Calculated properties

At the GGA-PBEsol level, orthorhombic Co₂NiGe₂ (Pmma, #51) shows a DOS near EF (about ±0.4 eV) of 0.719 states/eV per atom.
At the GGA-PBEsol level, As(Bi) (site 1 of 2) in tetragonal Bi₂Mg₂NaK (P4mm, #99) (1 of 8 replaced) shows a substitution energy of -0.4 eV.
According to r²SCAN, Ni(Fe) (next to 4 Fe and 4 Ge) in D03 Fe₃Ge (1 of 24 replaced) has a substitution energy of -0.7 eV.
According to r2SCAN+SOC, Zr(La) (site 1 of 2) in hexagonal SnZnLa (P6₃/mmc, #194) (1 of 12 replaced) has a DOS near EF (about ±0.4 eV) of 0.313 states/eV per atom.